{"compound": "CaCdS2(11-22)", "space_group": "P3m1", "method": "DFT (r2SCAN)", "surface energy [J/m²]": 0.6}
{"compound": "TiW7(312)", "space_group": "P4/mmm", "method": "DFT (r2SCAN)", "surface energy [J/m²]": 3.7}
{"compound": "Rb4Hf4Ge3O16", "space_group": "Pba2", "system": "(201) surface", "method": "DFT (r2SCAN)", "remark": "may be polar", "surface energy [J/m²]": 0.8}
{"compound": "CoGaAl(111)", "space_group": "Pnma", "system": "non-spin-polarized", "method": "DFT (r2SCAN)", "surface energy [J/m²]": 1.7}
{"compound": "Bi4Pt4O13", "space_group": "F-43m", "system": "(111) surface", "method": "DFT (r2SCAN)", "surface energy [J/m²]": 0.9}
{"compound": "pseudobrookite-type MgTi2O5(023)", "method": "DFT (r2SCAN)", "surface energy [J/m²]": 0.9}
{"compound": "In2GaAlP4(100)", "space_group": "I-42m", "method": "DFT (r2SCAN)", "surface energy [J/m²]": 1.0}
{"compound": "La2LuYTi4O10S4(110)", "space_group": "Amm2", "method": "DFT (r2SCAN)", "surface energy [J/m²]": 1.0}
{"compound": "Ag2HgSiTeS3(001)", "space_group": "Cm", "method": "r2SCAN+rVV10", "surface energy [J/m²]": 0.4}
{"compound": "beta-SbO2(100)", "method": "r2SCAN+rVV10", "surface energy [J/m²]": 0.8}
{"compound": "MgCd2As2(100)", "space_group": "I4_1/acd", "method": "r2SCAN+rVV10", "surface energy [J/m²]": 0.8}
{"compound": "ZnGeAsP(010)", "space_group": "Cc", "method": "DFT (r2SCAN)", "surface energy [J/m²]": 0.8}
{"compound": "WS2(0001)", "space_group": "P6_3/mmc", "method": "r2SCAN+rVV10", "surface energy [J/m²]": 0.2}
{"compound": "NaLi2BaYCd2Sb4", "space_group": "P21/m", "system": "(101) surface", "method": "DFT (r2SCAN)", "surface energy [J/m²]": 0.4}
{"compound": "ScPtAl(210)", "space_group": "Pnma", "method": "DFT (r2SCAN)", "surface energy [J/m²]": 1.5}
{"compound": "CaMnAlF7(001)", "space_group": "P2/m", "method": "r2SCAN+U", "surface energy [J/m²]": 0.6}